Computed values

| compound | symmetry | system | functional | remark | result | expt. |
|---|---|---|---|---|---|---|
| Rb3K3Hg3Te2Se | Imm2 | at 3 GPa | HSE06 | - | theoretical band gap 2.58 eV | - |
| magnesium germanium nitride | R3m, rhombohedral | uniaxially strained by +1% along [0001] | HSE06 | - | cell volume per atom 11.9 Å3/atom | - |
| AgCuAl | Fmmm, orthorhombic | - | HSEsol | - | DOS near E$_{F}$ (about ±0.2 eV) 0.257 states/eV per atom | - |
| V$_{4}$Te$_{7}$Se | P3m1, trigonal | - | r2SCAN+D3(BJ) | doubtful: the cell and its end members may not have kept one structure | energy relative to the composition-weighted average of VTe$_{2}$ and VSe$_{2}$ in their P$\bar{3}$m1 forms -20.17 meV per atom | - |
| KCaCoH6 | F-43m | - | PBEsol | - | enthalpy of formation -0.41 eV atom⁻¹ | - |
| Hf$_{2}$ZrPbSe$_{8}$ | P3m1, trigonal | - | r2SCAN+SOC | doubtful: it includes the strain energy of another functional's geometry | enthalpy of formation -1.17 eV atom⁻¹ | - |
| Zn$_{2}$Cu | P4/nmm, tetragonal | - | r2SCAN | - | theoretical band gap 0.00 eV | - |
| Li$_{2}$RuBr$_{6}$ | R$\bar{3}$, rhombohedral | - | PBEsol | - | maximum local spin moment 1.427 μ_B | - |
| NbRuRhPt | Pmmm, orthorhombic | keeping the MoRuRhPt lattice | PBEsol | - | electron-phonon coupling constant λ 0.236; electronic mean free path at T = 300 K 14.43 nm | - |
| TiIrRhIn | I$\bar{4}$m2, tetragonal | - | PET-OMat-S (machine-learned potential) | - | cell volume per atom 15.9 Å3/atom | - |
| Zn$_{5}$CdTe$_{5}$Se | Cm, monoclinic | - | HSE06 | - | cell volume per atom 29.0 Å3/atom | - |
| Hf$_{2}$ZrNi | P4/mmm, tetragonal | - | PBEsol+DMFT | - | largest long-lived d-shell local moment in the paramagnetic state 0.079 μ_B; largest instantaneous d-shell magnetic moment 1.041 μ_B; quasiparticle mass enhancement 1/Z 1.078 | - |
| CrGa$_{2}$S$_{4}$ | P$\bar{3}$m1, trigonal | under biaxial strain of +0.75% in the (0001) plane | r2SCAN+rVV10 | - | a-axis lattice constant 3.694 angstrom; c-axis length 12.10 angstrom; mass density 3.714 g/cm³; average nearest-neighbor distance 2.301 angstrom; distance from chromium to the closest atom in its first coordination shell 2.485 angstrom; distance from Cr to its farthest first-shell neighbor 2.485 angstrom | unstrained CrGa2S4 (spinel, Fd-3m): density 4.31 g/cm³ (X-ray density) |
| MnFe$_{2}$Co$_{3}$ | P2/m, monoclinic | - | optB88-vdW | - | total magnetic moment per atom 0.74 μ_B/atom | - |
| In$_{3}$GaTe$_{2}$SeS | Cm, monoclinic | +4.5% shear deformation between [001] and [010] | DD-RSH-CAM | - | theoretical E$_{g}$ (direct) 1.476 eV | - |
| PdGaAl | F$\bar{4}$3m, cubic | - | HISS | - | DOS near E$_{F}$ (about ±0.2 eV) 0.300 states/eV per atom; Fermi velocity averaged over the Fermi surface 13.72 10⁵ m/s | - |
| Ba$_{4}$BiP$_{3}$O$_{10}$ | P1, triclinic | - | HSE06 | - | theoretical E$_{g}$ (direct) 3.555 eV | - |
| LiRuCl6 | P-1 | - | LDA | - | maximum local spin moment 1.462 μ_B | - |
| BaGaGeF | P4/nmm, tetragonal | - | SevenNet-0 (machine-learned potential) | - | Hill-averaged shear modulus G$_{H}$ 13.45 GPa; E$_{VRH}$ 36.45 GPa; elastic modulus C$_{11}$ 72.44 GPa; elastic modulus C$_{12}$ 33.31 GPa; elastic modulus C$_{13}$ 35.23 GPa; elastic modulus C$_{33}$ 41.67 GPa | - |
| La$_{2}$PtMgN | P4/mmm, tetragonal | - | r2SCAN | - | mass density 7.909 g/cm³; average nearest-neighbor distance 2.501 angstrom; a-axis lattice constant 5.102 angstrom; c-axis length 4.123 angstrom; average of the 2 shortest interatomic distances from the Mg site 2.062 angstrom | - |
| YZrLi$_{2}$ | Fm$\bar{3}$m, cubic | keeping the YZrZn$_{2}$ lattice | PBEsol | - | electrical resistivity at 300 K 49.1 μΩ cm | - |
| K$_{3}$SH | Pm$\bar{3}$m, cubic | - | PBEsol | - | theoretical E$_{g}$ (direct) 3.103 eV | - |
| PbSi$_{2}$CGe$_{2}$ | Imm2, orthorhombic | keeping the SnSi$_{2}$CGe$_{2}$ lattice | BEEF-vdW | - | DOS near E$_{F}$ (about ±0.2 eV) 0.271 states/eV per atom | - |
| TaPd$_{2}$ | Immm, orthorhombic | - | optPBE-vdW | without LO-TO splitting | ω$_{max}$(Γ) 197 1/cm | - |